- Al2O3 layer on the 4H-SiC(0001) surface, O vacancy (charge 0; 1.8 Å into the amorphous Al2O3 from the interface at the C face (000-1) of 4H-SiC; nearest its centre are Al at 1.5 Å, Al at 1.8 Å and Al at 1.9 Å) in a stack: PBEsol on HSE06 geometries (remark: atoms' shifts narrowly missed their lab check; one small model of the interface) defect-induced initial-state Al 2p core-level shift for one atom 1.5 Å from the defect center -0.09 eV, defect-induced initial-state Al 2p core-level shift for one atom 1.8 Å from the defect center -0.15 eV, defect-induced initial-state Al 2p core-level shift for one atom 1.9 Å from the defect center 0.21 eV, defect-induced initial-state O 1s core-level shift for one atom 2.4 Å from the defect center 0.36 eV, defect-induced initial-state O 1s core-level shift for one atom 2.5 Å from the defect center 0.04 eV, defect-induced initial-state O 1s core-level shift for one atom 2.6 Å from the defect center 0.07 eV